{"compound": "In₂HgSe₄", "space_group": "I4̄, no. 82", "method": "r2SCAN", "binding energy per atom relative to free atoms [eV per atom]": 2.79}
{"compound": "MgTe₂O₅", "space_group": "Pbcn, no. 60", "method": "r2SCAN+rVV10", "binding energy per atom relative to free atoms [eV per atom]": 4.29}
{"compound": "NaBO2", "space_group": "R-3c", "system": "on the r2SCAN structure", "method": "RPA", "binding energy per atom relative to free atoms [eV per atom]": 5.37}
{"compound": "C40 CrSi2", "space_group": "P6222", "system": "on the r2SCAN structure", "method": "RPA", "binding energy per atom relative to free atoms [eV per atom]": 4.45}
{"compound": "Co₂SiO₄", "space_group": "Pnma, no. 62", "method": "r2SCAN", "binding energy per atom relative to free atoms [eV per atom]": 5.54}
{"compound": "InCl₃", "space_group": "C2/m, no. 12", "system": "on the r2SCAN+rVV10 structure", "method": "diffusion Monte Carlo", "binding energy per atom relative to free atoms [eV per atom]": 3.04, "experiment": "cohesive energy = 2.92 eV per atom (heats of formation)"}
{"compound": "CsCl-type AlRu", "method": "r2SCAN+rVV10", "binding energy per atom relative to free atoms [eV per atom]": 5.92}
{"compound": "rock-salt TiN", "space_group": "Fm-3m", "system": "on the r2SCAN structure", "method": "RPA", "binding energy per atom relative to free atoms [eV per atom]": 6.45, "experiment": "cohesive energy = 305 kcal/mol"}
{"compound": "half-Heusler SnPdHf", "method": "r2SCAN", "binding energy per atom relative to free atoms [eV per atom]": 5.35}
{"compound": "W₂BiEuO₉", "space_group": "Pnma, no. 62", "method": "r2SCAN", "binding energy per atom relative to free atoms [eV per atom]": 5.91}
{"compound": "Ag₂KSbS₃", "space_group": "P1̄, no. 2", "method": "r2SCAN", "binding energy per atom relative to free atoms [eV per atom]": 3.12}
{"compound": "MnGeP2", "space_group": "I-42d", "method": "r2SCAN+rVV10", "binding energy per atom relative to free atoms [eV per atom]": 3.91}
{"compound": "Sn₃Ce", "space_group": "Pm3̄m, no. 221", "method": "r2SCAN+rVV10", "binding energy per atom relative to free atoms [eV per atom]": 4.26}
{"compound": "ZnLiPO₄", "space_group": "Cc, no. 9", "method": "r2SCAN", "binding energy per atom relative to free atoms [eV per atom]": 4.87}
{"compound": "PdI₂O₆", "space_group": "Pbca, no. 61", "method": "r2SCAN", "binding energy per atom relative to free atoms [eV per atom]": 2.93}
{"compound": "Au₂V", "space_group": "Cmcm, no. 63", "method": "r2SCAN", "binding energy per atom relative to free atoms [eV per atom]": 3.98}
{"compound": "L12 SnPd₃", "space_group": "Pm3̄m, no. 221", "method": "r2SCAN", "binding energy per atom relative to free atoms [eV per atom]": 4.39}
{"compound": "Sn₂Na₃ClF₆", "space_group": "R3̄c, no. 167", "method": "r2SCAN", "binding energy per atom relative to free atoms [eV per atom]": 3.93}
{"compound": "Fe₂SrAs₂", "space_group": "I4/mmm, no. 139", "method": "r2SCAN+rVV10", "binding energy per atom relative to free atoms [eV per atom]": 4.23}
{"compound": "C40 NbSi2", "space_group": "P6222", "system": "on the r2SCAN structure", "method": "RPA", "binding energy per atom relative to free atoms [eV per atom]": 5.80}
{"compound": "jalpaite CuAg₃S₂", "method": "r2SCAN", "binding energy per atom relative to free atoms [eV per atom]": 3.20}
{"compound": "cubic NaClO₃", "system": "on the r2SCAN structure", "method": "diffusion Monte Carlo", "binding energy per atom relative to free atoms [eV per atom]": 2.77}
{"compound": "SnCsI₃", "space_group": "Pnma, no. 62", "method": "r2SCAN", "remark": "it relaxed far from the starting structure", "binding energy per atom relative to free atoms [eV per atom]": 2.61}
{"compound": "MoSi2-type Hf2Cu", "space_group": "I4/mmm", "method": "r2SCAN", "binding energy per atom relative to free atoms [eV per atom]": 5.69}